Calculated properties

With DFT-r2SCAN, we obtain for BaAl3Ge2 (C2/m) a reflectance (450 nm) of 55 %, a reflectance (550 nm) of 52 %, a reflectance (633 nm) of 51 % and a reflectance (650 nm) of 50 %.
Calculations on PtFe4Hf (F-43m) with DFT-r2SCAN yield a sizes of spin moments (with spin-orbit coupling, Hf) of 0.39 μB, a sizes of spin moments (with spin-orbit coupling, Fe) of 2.68 μB, a sizes of spin moments (with spin-orbit coupling, Pt) of 0.36 μB and a net spin moment (with spin-orbit coupling) of 10.01 μB per formula unit.